Simulation summary

| Formula | Space group | System | Theory | Remark | Result | measured |
|---|---|---|---|---|---|---|
| Ti5CN4 | I4/m | cell parameters taken from Hf5CN4 | DFT (r2SCAN) | - | density of states within about 0.2 eV of the Fermi energy 0.422 states/eV per atom | - |
| GaRu3C | Pm-3m | - | DFT (r2SCAN) | - | density of states within about 0.2 eV of the Fermi energy 0.870 states/eV per atom | - |
| IrCo | R-3m | +1.6% uniaxial strain along [11-20] | r²SCAN+rVV10 | not the ground state | density of states within about 0.2 eV of the Fermi energy 1.117 states/eV per atom; average Fermi velocity 3.978 10⁵ m/s; spin polarisation of the electronic states near the Fermi level -48.88 %; largest single-site spin moment (m_max) 2.119 μB | - |
| NbCr2CN2 | P3m1 | cell parameters taken from NbW2CN2 | DFT (PBE) | doubtful | density of states within about 0.2 eV of the Fermi energy 0.470 states/eV per atom | - |
| B31 NiSi | - | - | PW91 | - | density of states within about 0.2 eV of the Fermi energy 0.288 states/eV per atom | - |
| MnPtNi2 | Cmmm | - | LAK | not the ground state | density of states within about 0.2 eV of the Fermi energy 0.491 states/eV per atom; average Fermi velocity 4.562 10⁵ m/s; spin polarisation of the electronic states near the Fermi level -41.06 %; largest single-site spin moment (m_max) 3.790 μB | - |
| Ag2CuLaCl6 | Fm-3m | under an applied pressure of 2 GPa | DFT (PBEsol) | doubtful | density of states within about 0.2 eV of the Fermi energy 0.374 states/eV per atom | - |
| SbB3N4 | Imm2 | cell parameters taken from AlB3N4 | optB88-vdW | - | density of states within about 0.2 eV of the Fermi energy 0.361 states/eV per atom | - |
| Co2GeSi | P4/mmm | at 8 GPa | DFT (PBE) | - | density of states within about 0.2 eV of the Fermi energy 0.544 states/eV per atom; average Fermi velocity 3.662 10⁵ m/s; spin polarisation of the electronic states near the Fermi level -2.73 %; largest single-site spin moment (m_max) 0.450 μB | - |
| Si2CGe | R3m | +1.5% [11-20] uniaxial strain, lateral dimensions fixed | DFT (PBE) | - | density of states within about 0.2 eV of the Fermi energy 0.210 states/eV per atom; strain energy 0.999 meV atom⁻¹; σ_uniaxial (tensile > 0) 1.752 GPa | - |
| LiPdGa2 | Fm-3m | (001)-plane biaxial strain: +2.4% | DFT (r2SCAN) | - | density of states within about 0.2 eV of the Fermi energy 0.225 states/eV per atom; average Fermi velocity 10.71 10⁵ m/s; strain energy 3.742 meV atom⁻¹; mean biaxial stress (tension positive) 1.733 GPa | - |
| NaFeO2 | R-3m | +1.6% [0001] uniaxial strain, lateral dimensions fixed | DFT (LDA) | - | density of states within about 0.2 eV of the Fermi energy 0.886 states/eV per atom; average Fermi velocity 0.497 10⁵ m/s; spin polarisation of the electronic states near the Fermi level -100 %; largest single-site spin moment (m_max) 0.853 μB; strain energy 1.854 meV atom⁻¹; σ_uniaxial (tensile > 0) 3.863 GPa | unstrained NaFeO2 (β, Pna21): ordered moment 4.2 μB (for Fe, 290 K) |